Calculated properties

Calculations on Sc_Si in TaSi2(10-12) (Si-terminated, top-plane site) with RPBE on rescaled rev-vdW-DF2 geometries (remark: the same calculation in rev-vdW-DF2 missed its lab check on pure metals) yield a substitution energy (Sc taken from solid Sc, Si returned to solid Si) of 0.53 eV and a segregation energy (from the like site 4.2 Å deep, negative if this site is favored) of -0.87 eV.
With rev-vdW-DF2, we obtain for Rh-substituted C54-TiSi2(131) (one Ti site, 0.6 Å below the Si/Ti-terminated surface) (lattice parameters a < b < c) (remark: this method missed its lab check on pure metals) a substitution energy (Rh taken from solid Rh, Ti returned to solid Ti) of -0.30 eV and a segregation energy (from the like site 4.6 Å deep, negative if this site is favored) of -0.70 eV.
With r²SCAN+rVV10 on rescaled rev-vdW-DF2 geometries, we obtain for H substituting for one Si atom at a depth of 4.5 Å in Mo/Si-terminated tetragonal MoSi2(110) (H against the vacancy wall, formation of the vacancy counted) (remark: the same calculation in rev-vdW-DF2 missed its lab check on pure metals) a substitution energy (H taken from gaseous ½ H2, Si returned to solid Si) of 2.37 eV.
With RPBE on rescaled rev-vdW-DF2 geometries, we obtain for Zr in place of one Ru atom 4.4 Å below the Ru(10-11) surface (remark: the same calculation in rev-vdW-DF2 missed its lab check on pure metals) a substitution energy (Zr taken from solid Zr, Ru returned to solid Ru) of -0.40 eV.
Calculations on Bi on Ti's site in amorphous TiSi (mean over sites) with RPBE on r²SCAN geometries (remark: not checked against measurements; a learned potential made the glass) yield a substitution energy (against bulk Bi and bulk Ti) of 2.80 eV.
With BEEF-vdW on rescaled rev-vdW-DF2 geometries, we obtain for Pt in place of one N atom 2.4 Å below the N-terminated ε-TaN(10-11) surface (remark: the same calculation in rev-vdW-DF2 missed its lab check on pure metals; metastable, as a structure with a displaced host atom lies over 1 eV lower) a substitution energy (Pt taken from solid Pt, N returned to gaseous NH3 minus 3/2 H2) of 6.31 eV and a segregation energy (from the like site 4.8 Å deep, negative if this site is favored) of -0.27 eV.
With PBEsol on r²SCAN geometries, we obtain for Mg on Ru's site in amorphous Ru46W28N26 (mean over sites) (remark: not checked against measurements; a learned potential made the glass; the glass settled further at some sites; only 2 sites gave a value) a substitution energy (against bulk Mg and bulk Ru) of -0.07 eV.
With rev-vdW-DF2, we obtain for one substitutional In in the first layer of Ni(100) in its ferromagnetic state (remark: this method missed its lab check on pure metals) a substitution energy (In taken from gaseous InH3 minus 3/2 H2, Ni returned to ferromagnetic solid Ni) of -3.54 eV and a segregation energy (from the like site 5.2 Å deep, negative if this site is favored) of -1.70 eV.
With PBEsol on r²SCAN geometries, we obtain for B on Ta's site in amorphous Ta40W35Si25 (mean over sites) (remark: not checked against measurements; a learned potential made the glass; only 2 sites gave a value) a substitution energy (against bulk B and bulk Ta) of 1.82 eV.
Calculations on one H atom filling a monovacancy 3.9 Å beneath the Pd(100) surface (H against the vacancy wall, formation of the vacancy counted) with rev-vdW-DF2 (remark: this method missed its lab check on pure metals) yield a substitution energy (H taken from gaseous ½ H2, Pd returned to solid Pd) of 0.98 eV.